DFT results

| compound | case | theory | remark | adsorption energy before reaction (negative if bound) [eV] | reaction energy (from the separated reactants to the product) [eV] | reaction energy (from the separated reactants to the product, at the best site found) [eV] |
|---|---|---|---|---|---|---|
| hydroxylated α-cristobalite SiO<sub>2</sub>(101) with 4.9 single silanols per nm² | reaction O-SiHMe(OEt)* + O3 → O-SiH(OEt)(OOOMe)* (oxidant's insertion; following O-H* + SiHMe(OEt)2 → O-SiHMe(OEt)* + EtOH; the grafted Si is bonded to one O of the surface), surface cell area 1.63 nm² | HSE06-D3(BJ)//r2SCAN+rVV10 | not checked against measurements | -0.18 | -2.83 | -2.91 |